Computed values

r²SCAN gives half-Heusler ScNiSb (F-43m) an incompressibility of 112 GPa.
PBEsol predicts that Na<sub>4</sub>Au<sub>2</sub>PBi (Amm2) has an incompressibility of 30 GPa.
SevenNet-l3i5 (machine-learned potential) gives In<sub>2</sub>Ga<sub>3</sub>N<sub>5</sub> (I-4m2) an incompressibility of 153 GPa.
Stillinger-Weber (force field) predicts that Hg<sub>4</sub>CdS<sub>5</sub> (R3m) has an incompressibility of 67 GPa.
rVV10 gives Be4SeS3 (I4mm) an incompressibility of 32 GPa.
HSE06 gives YHfAs (P4/nmm) an incompressibility of 102 GPa.
PET-OMAD-S (machine-learned potential) predicts that Ti<sub>6</sub>ZnSb<sub>2</sub> (P-62m) has an incompressibility of 116 GPa.
HSE06 gives Pd<sub>2</sub>FeAu (P4/mmm) (remark: doubtful: it relaxed to a cell whose proportions differ from the given one's by over 8%) an incompressibility of 158 GPa.